Simulation summary

(H3O)SbBr6·2H2O in No. 14
functional: r2SCAN+rVV10
principal component of the electric field gradient at the antimony site: 1.20 ×10²¹ V/m²
η_Q(Sb): 0.91
magnitude of C_Q(Sb): 15.8 MHz
highest-frequency Sb NQR line: 4.24 MHz